CaBaSb(001) surface (space group #129), 17.6-Å-thick slab; r2SCAN+SOC; N(E) within ~0.2 eV of E_F: 1.634 states/eV per atom
Au3Cu5Sn8 (space group P3m1), neutral Au vacancy (site 1 of 3), 48-atom cell, from the pure elements; BEEF-vdW (remark: doubtful: it includes the strain energy of another functional's geometry); ΔE_f: 0.41 eV
Pd₂W (space group #139), Mo on the W site (Mo_W), with 11.1% molybdenum; r²SCAN; lattice parameter a: 2.753 Å; unit-cell parameter c: 11.95 Å; average distance from the impurity site to the 12 nearest atoms: 2.749 Å; ΔV_atom/V_atom: -0.151 %
Ag₂Mn₂AsS₆(110) surface (space group #12), 5.1-Å-thick slab; PET-OMat-S (machine-learned potential) (remark: not the ground state); surface energy per unit area: 0.48 J/m^2
Nb₂TaHfS₈ (space group #12), isolated sheet, 2 layers thick; HSE06+D3(BJ); N(E) within ~0.2 eV of E_F: 0.267 states/eV per atom
YSbS3 (space group P21/m), (010) surface, 6.1 Å film; HSE; calculated minimum direct energy gap: 1.867 eV
ScGe₂ (space group #63), Ga on the Ge site (Ga_Ge) (next to 2 Ge and 6 Sc), sublattice concentration 1/36; r2SCAN+SOC (remark: doubtful: it includes the strain energy of another functional's geometry); substitution energy E_sub: 0.29 eV
Zr₄GeC₂As (space group #187); r2SCAN+D3(BJ); formation energy per atom: -1.08 eV atom⁻¹